Crystal, Symmetry, Case, Theory, Remark, Result
A15 Nb3Si, -, -, DFT-PBEsol, doubtful, density of states at the Fermi level 1.357 states/eV per atom
AgCuSn, "I4/mmm, No. 139", -, PET-OMat-S (machine-learned potential), without LO-TO splitting, highest zone-center phonon frequency 177 cm-1
Al4Ga3As7, "R3m, No. 160", "R3m ordering, 43% unlike pairs", PET-OMat-S (machine-learned potential), -, volume 23.7 Å³/atom
TiMoAlC, "P-3m1, No. 164", +3% biaxial strain parallel to (0001), DFT-PBEsol, -, volume 13.8 Å³/atom
diphosphorus pentaselenide (P2Se5), "Fdd2, No. 43", -1.2% biaxial strain parallel to (100), DFT-PBEsol, -, theoretical smallest direct gap 0.496 eV
ScInGa2O6, "R3, No. 146", "R3 ordering, 75% unlike pairs", revPBE, doubtful: it includes the strain energy of another functional's geometry, energy relative to the R3 order with 25% unlike pairs 13.53 meV/atom
NbVS2Se2, "P3m1, No. 156", at 1.5 GPa, r²SCAN+rVV10, -, density of states within about 0.2 eV of the Fermi level 0.460 states/eV per atom; spin polarisation near the Fermi level 10.42 %; largest spin moment on one atom 1.014 μB
Pb2CuCdO4, "P4/mmm, No. 123", -, DFT-r2SCAN, -, formation energy -0.86 eV/atom
PbFe2SnO6, Fm-3m, -, r²SCAN+rVV10, -, net magnetic moment 0.78 μB/atom
LaPbAlHfO6, F-43m, -, DFT-PBE, -, mean electron effective mass 0.85 m_e
GeSi2O6, "C222, No. 21", at 3 GPa, PBE0@PBE, -, theoretical smallest direct gap 7.503 eV
BeTiCTe, "I2_12_12_1, No. 24", -, DFT-PBEsol, doubtful: it relaxed to a cell whose proportions differ from the given one's by over 8%, theoretical band gap 0.00 eV